Calculated properties

Compound  Space group  Case  Functional  Remark  Result
alpha-V<sub>2</sub>O<sub>5</sub>  Pmmn, no. 59  Mg dopant on a vanadium site, 12.5% Mg doping  r2SCAN+D3(BJ)  doubtful: this method may have relaxed the cell to another structure than the given one  cell spin magnetic moment 1 μB; largest atomic spin magnetic moment 0.451 μB
orthorhombic La<sub>3</sub>InGe  Fmmm, no. 69  Si dopant on an In site, substituted fraction x = 1/6  HISS  -  density of states within about 0.4 eV of the Fermi energy 0.608 states/eV per atom